Calculated properties

We ran the RPA on a reaction (on r2SCAN's orbitals) on zinc-blende CdTe in F-43m (reaction: release_Cd) and found that its RPA energy of decomposition with release of solid Cd is 1.05 eV per Cd atom.